[DFT (r2SCAN)] O vacancy in the near-interface region of crystalline monoclinic ZrO2(001) on amorphous SiO2, 2-coordinated site (all Si) in amorphous SiO2, 6.2 Å away from interface 2 (remark: one site in one model; a metastable level in HSE06; includes a wider rearrangement of the stack; the same calculation in HSE06 missed its lab check): trap level E_t(+1/0) above E_V of monoclinic ZrO2 = 1.58 eV